Computed values

Calculations on yttrium(III) telluride in Fddd with HSEsol yield an enthalpy of formation of -1.68 eV/atom.
With DFT (r2SCAN), we obtain for RuTc(PO4)3 in R-3 an enthalpy of formation of -1.94 eV/atom.